* the reaction Ir(C2H4)2(Cp)* → Ir(C2H4)(Cp)* + C2H4* on Si-terminated IrSi(011) (axes b < a < c): r²SCAN+rVV10//rev-vdW-DF2 (remark: this method puts whole depositions too far uphill) reaction energy (each species adsorbed separately) -1.11 eV